formula & symmetry & functional & N(E) within ~0.2 eV of E$_{F}$ [states/eV per atom] \\
\hline
BaPtSi$_{3}$ & #107 & PBEsol+SOC & 0.336 \\